Formula & Case & Method & Remark & Rh 3d5/2 binding energy (referenced to the Fermi level, calibrated to one measured line) [eV] & Rhodium 3d5/2 core-electron binding energy shift (ΔCEBE) from the same level in the substrate [eV] \\
\hline
clean Rh(111) & surface Rh atom (bonded to 9 Rh, and to W of the adsorbate; 0.2 Å above the adsorbate-free surface's top heavy atom) beside intact adsorbed WCl6, 1.01 nm⁻² coverage & PBEsol ΔSCF on r2SCAN+rVV10 geometries & its lab check passed, but had no case like this; at best metastable, as a reacted form is lower & 306.86 & -0.36 \\